| Compound | System | Method | Remark | Binding energy (positive if bound) relative to interstitial H 4.3 Å into the β-Ga2O3 (Fermi level at the VBM of β-Ga2O3) [eV] | Binding energy (positive if bound) relative to interstitial H 4.3 Å into the β-Ga2O3 (Fermi level at mid-gap of β-Ga2O3) [eV] |
|---|---|---|---|---|---|
| O vacancy with added H near the interface of amorphous Al2O3 on β-Ga2O3(-201) | 1.1 Å into the β-Ga2O3 from interface 1 | HSE06 | one site in one model; the passivant doesn't stay bonded at the defect; its depth differs with its charge; not checked against measurements | 0.15 | 0.15 |